Simulation summary

Hg2 S3 Zn1 (Cmc2_1), (100) surface, 6.0 Å film by rMS-RPBEl (remark: doubtful: it includes the strain energy of another functional's geometry) -> E_surf 0.07 J m⁻²